Simulation summary

AgRhSr₂ in #123 was studied in r²SCAN, where its imaginary dielectric function ε2 (interband only) at 3 eV equals 4.7 and its imaginary dielectric function ε2 (interband only) at 5 eV equals 4.3.